DFT results

According to r2SCAN meta-GGA, manganese cobalt aluminum silicide (Mn$_2$Co$_4$AlSi) (P4/mmm, no. 123) has a formation energy of -0.4 eV/atom.